Relaxed structures from a DFT study of the gas-phase ligand exchange NbH3F2 + BH3 → NbH4F + BH2F

They can include metastable forms and fragments. Learned potentials proposed many of the starting structures.

The reactants' complex (1 B, 2 F, 6 H and 1 Nb atoms, singlet), relaxed in ωB97X-D3(BJ):
10
pbc="F F F"
Nb 0.641 0.019 0.583
F 2.025 0.733 1.617
F 0.733 -1.716 1.24
H -0.012 -0.905 -1.085
H 1.624 0.482 -0.76
H -0.465 0.983 -0.751
B -1.009 -0.156 -0.876
H -0.347 1.189 1.386
H -1.887 -0.187 -1.674
H -1.304 -0.442 0.32
